CaMg3Rh4N4 (space group I4/mmm) by r²SCAN+D3(BJ)-ATM => ΔEf -0.5 eV/atom
full-Heusler VRu₂Si by r²SCAN+SOC (remark: not the ground state) => magnetization M 0.2 μ_B/atom
BePbZnCdS₄ (space group I4̄) by SCAN (remark: doubtful: it includes the strain energy of another functional's geometry) => ΔEf -0.8 eV/atom
InAl₅P₃Sb₃ (space group P3m1) by vdW-DF-cx => ΔEf -0.2 eV/atom
PbSn₄Se₅ (lead tin selenide) (space group R3̄m) by DFT (PBEsol) => average volume per atom 27 Å^3/atom
Ag₂MgSiTe₄ (space group I4̄2m) by DFT (r2SCAN) (remark: without LO-TO splitting) => highest Γ-point phonon frequency 350 1/cm
Rb2NaInCl4 (space group P2/m) by hybrid DFT (HSE06) => average volume per atom 33 Å^3/atom
AgZn2GaSe4 (space group I-42m) by PET-OMat-S (machine-learned potential) => ΔEf -0.6 eV/atom
intermetallic ZrTiZnIn (space group P4mm) by HISS => lowest ω_opt(Γ) (< 0 if imaginary) 110.7 1/cm
Ba₂AlBiO₆ (barium aluminum bismuth oxide) (space group Fm3̄m) by rMS-RPBEl => average volume per atom 14 Å^3/atom
YCuSTe (space group R3̄m) by BEEF-vdW => me* 0.60 m_0
ordered Rb₀.₅Na₀.₅Br (space group R3̄m) by GW (G₀W₀@r²SCAN) => calculated minimum direct band gap 6.874 eV